orthorhombic HfTi5In6 in Immm, (001) slab, thickness t = 12.6 Å | r²SCAN+SOC | density of states within about 0.2 eV of the Fermi energy 0.912 states/eV per atom
tetragonal Cu2CdGeS4 in I-42m | MACE-MPA-0 (machine-learned potential) | elastic stiffness c44 33.27 GPa | highest zone-center phonon frequency of the computed cell 333.1 cm^-1 | Voigt-Reuss-Hill Poisson ratio ν_VRH 0.330 | longitudinal wave speed cL in a polycrystal 4.657 km/s | polycrystalline shear wave velocity 2.344 km/s | Debye temperature ΘD from the average sound velocity 286.7 K
orthorhombic ZrTiMo2Si4 in Pmm2, neutral O in an interstitial position, 32-atom supercell, referenced to the pure elements | DFT (PBEsol) | ΔEf -3.3 eV
trigonal TaMoS3Se in P-3m1, neutral Ta-on-Mo antisite defect, 36 atoms/cell | DFT (LDA) | density of states within about 0.4 eV of the Fermi energy 0.435 states/eV per atom
rhombohedral InAlTe2 in R3m, (11-20) slab, thickness t = 10.1 Å | hybrid DFT (HSE06) | computed direct band gap 0.758 eV
tetragonal CaCuBi in P4/nmm, (001) slab, thickness t = 13.8 Å | DFT (LDA) | surface formation energy 0.5 J m⁻²
monoclinic Cs4Bi2O5 in Cm | DFT (PBEsol) | computed E_gap 2.8 eV
TiWB2 in Amm2 | PET-MAD-S 1.6 (machine-learned potential) | heat of formation -0.8 eV per atom